Calculated properties

Task: estimate the r2SCAN+rVV10 result for Zn-Hf co-doped h-BN-like Al₀.₇₅Sc₀.₂₅N (8.33% Zn, 8.33% Hf of cation sites), constrained to be planar (stress-free, Al₂₈Sc₁₂Hf₄Zn₄N₄₈ SQS supercell, one configuration) (remark: not checked against measurements).
Answer: energy relative to the wurtzite phase 76.1 meV per formula unit

Q: What does ωB97X-D3(BJ) give for the gas-phase reaction Hf(CH3O)3Cp + SiF(OH)(OSiH3)2 → Hf(OSiF(OSiH3)2)(CH3O)3 + CpH (second reactant: a molecular model of a silanol beside a fluoride; surface modeled: silica)?
A: The reaction entropy at 298 K and 1 bar is -43.0 J/(mol K).

Q: What does r2SCAN on r2SCAN+rVV10 geometries give for a C atom (bonded to 2 H, O and C; one of 4 alike) of intact adsorbed Si(OEt)4 on hydroxylated m-ZrO₂(1̄11) slab with 4.5 bridge-bonded OH per nm² of surface (adsorption density 0.75 nm⁻²) (remark: a bond of the surface opens)?
A: The Bader charge of C (ground state) is 0.47 e, the Bader charge of C (with the core hole, counting its charge) is -0.59 e, the adsorbate's gain of Bader electrons with the core hole (which overstates the charge transfer) is 0.12 and the range of the initial-state C 1s shifts over the like atoms (highest less lowest) is 0.42 eV.

Q: What does HSE06 give for F replacing O neighboring Mg replacing Hf in o-HfO₂ in Pca2₁ (energetically preferred configuration in each charge state) (remark: not checked against measurements)?
A: The relaxation volume (charge -3, Fermi level at the valence band top) is 6.8 Å³, the relaxation volume (charge -3, Fermi level at the conduction band bottom) is 2.6 Å³, the slope of the formation energy with tensile biaxial strain in the (001) plane (charge -3, Fermi level at the valence band top) is -11 meV/% and the slope of the formation energy with tensile strain under uniaxial stress along [100] (charge -3, Fermi level at the valence band top) is 39 meV/%.